DFT results

* ordered MgS0.5Te0.5 [No. 31]: PBEsol formation enthalpy -1.08 eV/atom